{"formula": "Si DB with three O nearest neighbours near the interface of SiO2/4H-SiC, polar faces", "case": "4.6 Å into the amorphous SiO2 from interface 1, the Si face, (0001), of 4H-SiC against SiO2, total charge 0, reaction: Si• + H2O → Si-OH + H", "xc": "r²SCAN + harmonic transition-state theory", "remark": "one path at one site in one model; a higher saddle may be missing; more than one step, with one saddle converged; only H's modes are counted, with one too many at the saddle; no tunnelling; not checked against measurements", "KIE (kH/kD) of the forward reaction at 125 °C": 1.1, "KIE (kH/kD) of the forward reaction at 400 °C": 1.0, "factor by which the reverse reaction is faster with hydrogen than with deuterium at 125 °C": 0.2, "factor by which the reverse reaction is faster with hydrogen than with deuterium at 400 °C": 0.4}
{"formula": "an O vacancy near the interface of amorphous SiO2 on amorphous InGaZnO4", "case": "1.6 Å into the amorphous SiO2 from interface 1, total charge 0, reaction: the O vacancy + H2 → 2 H on its cations", "xc": "r²SCAN + harmonic transition-state theory", "remark": "one path at one site in one model; the bonds that change differ from those named; may include a change elsewhere in the stack; only H's modes are counted; no tunnelling; not checked against measurements", "KIE (kH/kD) of the forward reaction at 125 °C": 1.4, "KIE (kH/kD) of the forward reaction at 400 °C": 1.7, "factor by which the reverse reaction is faster with hydrogen than with deuterium at 125 °C": 2.2, "factor by which the reverse reaction is faster with hydrogen than with deuterium at 400 °C": 1.7}
{"formula": "Si dangling bond with one Ge, one O and one Si neighbour near the interface of HfO2/SiO2 on (001)-oriented Si0.75Ge0.25 strained to Si", "case": "0.6 Å into the Si0.75Ge0.25 from interface 1, the upper (001) face of Si0.75Ge0.25 against SiO2, total charge 0, reaction: Si• + H2 → Si-H + H", "xc": "r²SCAN + harmonic transition-state theory", "remark": "one path at one site in one model; the released atom ends up bonded, not free; only H's modes are counted; no tunnelling; the same calculation in HSE06 missed its lab check", "KIE (kH/kD) of the forward reaction at 125 °C": 4.5, "KIE (kH/kD) of the forward reaction at 400 °C": 2.9, "factor by which the reverse reaction is faster with hydrogen than with deuterium at 125 °C": 3.8, "factor by which the reverse reaction is faster with hydrogen than with deuterium at 400 °C": 2.2}
{"formula": "regular Al-O bond near the a-Al2O3/a-In3GaZn2O8 interface", "case": "2.8 Å into the amorphous Al2O3 from interface 2, total charge 0, reaction: Al-O + H2 → Al-H + H-O", "xc": "r²SCAN + harmonic transition-state theory", "remark": "one path at one site in one model; only H's modes are counted, with one too many at the saddle; no tunnelling; not checked against measurements", "KIE (kH/kD) of the forward reaction at 125 °C": 1.0, "KIE (kH/kD) of the forward reaction at 400 °C": 1.2}
{"formula": "regular Hf-O bond near the a-HfO2/a-InGa3Zn2O8 interface", "case": "3.0 Å into the amorphous HfO2 from interface 1, total charge 0, reaction: Hf-O + H2O → Hf-OH + H-O", "xc": "r²SCAN + harmonic transition-state theory", "remark": "one path at one site in one model; a route with other bond changes is lower; may include a change elsewhere in the stack; the reactants have a lower arrangement; only H's modes are counted, with one too many at the saddle; no tunnelling; not checked against measurements", "KIE (kH/kD) of the forward reaction at 125 °C": 1.0, "KIE (kH/kD) of the forward reaction at 400 °C": 0.9}
{"formula": "silicon dangling bond back-bonded to three nitrogen atoms near the interface of Si3N4 on polar GaN faces", "case": "5.1 Å into the amorphous Si3N4 from interface 2, the N face, (000-1), of GaN against Si3N4, total charge 0, reaction: Si-H + HF → Si-F + H2", "xc": "r²SCAN + harmonic transition-state theory", "remark": "one path at one site in one model; only H's modes are counted; no tunnelling; not checked against measurements", "KIE (kH/kD) of the forward reaction at 125 °C": 2.9, "KIE (kH/kD) of the forward reaction at 400 °C": 2.0, "factor by which the reverse reaction is faster with hydrogen than with deuterium at 125 °C": 2.7, "factor by which the reverse reaction is faster with hydrogen than with deuterium at 400 °C": 2.1}
{"formula": "defect-free O site near the all-amorphous interface of Al2O3 on InGa3Zn2O8", "case": "5.1 Å into the amorphous Al2O3 from interface 2, total charge +1, reaction: O-H → H on another O, sought towards the channel's middle", "xc": "r²SCAN + harmonic transition-state theory", "remark": "one path at one site in one model; only H's modes are counted; no tunnelling; not checked against measurements", "KIE (kH/kD) of the forward reaction at 125 °C": 2.9, "KIE (kH/kD) of the forward reaction at 400 °C": 2.1, "factor by which the reverse reaction is faster with hydrogen than with deuterium at 125 °C": 3.0, "factor by which the reverse reaction is faster with hydrogen than with deuterium at 400 °C": 2.2}
{"formula": "Ge dangling bond with two Ge and one O back bonds near the Ge(001)/GeO2 interface", "case": "0.9 Å into the Ge from interface 1, total charge 0, reaction: Ge-H + H′2 → Ge-H′ + HH′", "xc": "r²SCAN + harmonic transition-state theory", "remark": "one path at one site in one model; an end point may not be fully relaxed; more than one step, with one saddle converged; only H's modes are counted; no tunnelling; not checked against measurements", "KIE (kH/kD) of the forward reaction at 125 °C": 2.8, "KIE (kH/kD) of the forward reaction at 400 °C": 2.4}
{"formula": "Si dangling bond with two Si and one O back bonds near the Si(001)/HfSiO4 interface", "case": "0.6 Å into the Si from interface 2, the lower (001) face of Si against HfSiO4, total charge 0, reaction: Si-H → bare Si + H in a nearby bond", "xc": "r²SCAN + harmonic transition-state theory", "remark": "one path at one site in one model; only H's modes are counted; no tunnelling; the same calculation in HSE06 missed its lab check", "KIE (kH/kD) of the forward reaction at 125 °C": 1.8, "KIE (kH/kD) of the forward reaction at 400 °C": 1.6}
{"formula": "SiO2 on Si(001) (model 2)", "case": "Si dangling bond (backed by three Si, a model of the Pb1 centre) near the interface, 1.1 Å into the Si from interface 2, total charge +1, reaction: Si-H + H in a bond of the channel → bare Si + H2", "xc": "r²SCAN + harmonic transition-state theory", "remark": "one path at one site in one model; only H's modes are counted; no tunnelling; the same calculation in HSE06 missed its lab check", "KIE (kH/kD) of the forward reaction at 125 °C": 2.0, "KIE (kH/kD) of the forward reaction at 400 °C": 1.7, "factor by which the reverse reaction is faster with hydrogen than with deuterium at 125 °C": 2.3, "factor by which the reverse reaction is faster with hydrogen than with deuterium at 400 °C": 2.1}
{"formula": "V_O near the a-Al2O3/a-InGaZn4O7 interface", "case": "0.2 Å into the amorphous Al2O3 from interface 1, total charge +1, reaction: H in the O vacancy → the vacancy + H on a nearby anion", "xc": "r²SCAN + harmonic transition-state theory", "remark": "one path at one site in one model; may include a change elsewhere in the stack; only H's modes are counted; no tunnelling; not checked against measurements", "KIE (kH/kD) of the forward reaction at 125 °C": 1.8, "KIE (kH/kD) of the forward reaction at 400 °C": 1.6, "factor by which the reverse reaction is faster with hydrogen than with deuterium at 125 °C": 5.0, "factor by which the reverse reaction is faster with hydrogen than with deuterium at 400 °C": 2.7}